Simulation summary

According to r2SCAN+rVV10, Fd-3m La2Zr2O7(110) on R-3m Ca2AsI(0001) has an interfacial work of separation of 0.15 J m-2, a minimum interfacial distance of 3.34 Å and an interface dipole of 0.15 eV.
At the r2SCAN with hybrid band edges level, a GaN channel with a Zr₀.₆Si₀.₄O₁.₂₂N₀.₅₂ dielectric (remark: a learned potential made the glass) shows a valence band offset (barrier for holes from the semiconductor into the insulator) of 0.333 eV.